First-principles data

CaMg28HgCr2O32 (Fmmm)
functional: HSE06
volume: 9.8 Å³/atom

Li₂Pb₅Cl₁₂ (C2/m)
functional: r2SCAN+rVV10
volume: 27.0 Å³/atom

ordered HgSe₀.₈₇₅S₀.₁₂₅ (F4̄3m)
functional: r2SCAN
volume: 29.1 Å³/atom

ordered NiSn₀.₇₅Si₀.₂₅ (P2₁/m)
functional: r2SCAN
volume: 15.5 Å³/atom

Sc4NiRh3 (P4/mmm)
functional: r2SCAN
volume: 16.3 Å³/atom

Y2SiTe (R-3m)
functional: HSE06
volume: 27.3 Å³/atom

Zn₁₆Ti₇SnO₃₂ (C2/m)
functional: r2SCANh
volume: 10.8 Å³/atom

Y2AlGe (Amm2)
functional: r2SCAN
volume: 23.8 Å³/atom

YTi₂N₃ (Immm)
functional: r2SCAN
volume: 11.1 Å³/atom

La₂N₂S (C2/c)
functional: r2SCAN+rVV10
volume: 18.9 Å³/atom

Zn₂P₂S₆ (C2/m)
functional: r2SCAN+rVV10
volume: 19.8 Å³/atom

LaAgTe₂ (P2₁/c), spin polarization neglected
functional: r2SCAN+rVV10
volume: 29.7 Å³/atom

MnFe₂ (Cmcm)
functional: r2SCAN
volume: 12.8 Å³/atom

BaTbAgTe₃ (Cmcm)
functional: r2SCAN
volume: 32.9 Å³/atom

TiGe (P2₁3), spin polarization neglected
functional: r2SCAN
volume: 16.3 Å³/atom

Hf₄Al₃C₆ (P6₃/mmc)
functional: r2SCAN
volume: 12.0 Å³/atom